Simulation summary

Al on Ga's site at the antiphase boundary on (110) in GaAs in F-43m (after sliding sideways from the ideal structure, charge 0, relative to its site in the bulk) was studied in r2SCAN (VASP) (remark: not checked against measurements), where its site energy (0.9 Å from the fault's middle, beside 1 Ga and 3 As) equals 0.266 eV, its site energy (3.0 Å from the fault's middle, beside 4 As) equals 0.011 eV, its site energy (5.0 Å from the fault's middle, beside 4 As) equals 0.003 eV and its site energy (7.0 Å from the fault's middle, beside 4 As) equals 0.000 eV. Li interstitial at the (111) ISF in Ge in Fd-3m (charge +1, relative to its lowest site in the bulk) was studied in PBEsol on rescaled r2SCAN geometries (VASP) (remark: not checked against measurements; the reference site may not be converged), where its site energy (1.6 Å from the fault's middle, beside 6 Ge) equals -0.119 eV. In_Si at the (0001) double Shockley stacking fault (2SSF) of type (6,2) in SiC in P63mc (4H polytype, Zhdanov numbers counted towards the Si face, charge -1, relative to its hexagonal site in the bulk on the polar fault's lower-energy side) was studied in r2SCAN (VASP) (remark: not checked against measurements; uncertain by about 0.01 eV from the potential step across the fault), where its site energy (0.9 Å from the fault's middle towards the anion face, in cubic stacking) equals 0.222 eV, its site energy (1.6 Å from the fault's middle towards the cation face, in cubic stacking) equals 0.155 eV, its site energy (3.5 Å from the fault's middle towards the anion face, in cubic stacking) equals 0.286 eV, its site energy (4.1 Å from the fault's middle towards the cation face, in cubic stacking) equals 0.084 eV and its site energy (14.2 Å from the fault's middle towards the cation face, in cubic stacking) equals 0.035 eV. Within PBEsol on rescaled r2SCAN geometries (VASP), substitutional Ca on the Ru site at the (111) intrinsic stacking fault in Ru in Fm-3m (relative to its site in the bulk) (remark: not checked against measurements; the reference site may not be converged) is found to have a site energy (1.1 Å from the fault's middle, in hexagonal stacking) of 0.757 eV, a site energy (3.2 Å from the fault's middle, in cubic stacking) of 0.136 eV and a site energy (5.4 Å from the fault's middle, in cubic stacking) of -0.140 eV. Substitutional La on the Al site at the (111) intrinsic stacking fault in Al in Fm-3m (relative to its site in the bulk) was studied in PBEsol on rescaled r2SCAN geometries (VASP) (remark: not checked against measurements), where its site energy (1.2 Å from the fault's middle, in hexagonal stacking) equals -0.417 eV and its site energy (3.5 Å from the fault's middle, in cubic stacking) equals -0.200 eV. Tl on Si's site at the I3 (T2) stacking fault on (0001) in Si in P63/mmc (charge -1, relative to its site in the bulk) was studied in r2SCAN (VASP) (remark: not checked against measurements), where its site energy (1.2 Å from the fault's middle, in hexagonal stacking) equals 0.016 eV, its site energy (2.0 Å from the fault's middle, in cubic stacking) equals 0.079 eV, its site energy (4.3 Å from the fault's middle, in cubic stacking) equals 0.081 eV, its site energy (5.1 Å from the fault's middle, in hexagonal stacking) equals 0.029 eV and its site energy (13.8 Å from the fault's middle, in hexagonal stacking) equals -0.001 eV. Within HSE06 on r2SCAN geometries (VASP), carbon on a gallium site at an antiphase domain boundary lying on (110) in GaP in F-43m (after sliding sideways from the ideal structure, charge +1, relative to its site in the bulk) (remark: not checked against measurements; the reference site may not be converged) is found to have a site energy (0.9 Å from the fault's middle, beside 3 P and 1 Ga) of -0.839 eV and a site energy (2.9 Å from the fault's middle, beside 4 P) of 0.226 eV.